compound & space group & functional & bulk elastic modulus [GPa] \\
\hline
Cd$_{4}$SSe$_{2}$Te & Cm & SevenNet-0 (machine-learned potential) & 41 \\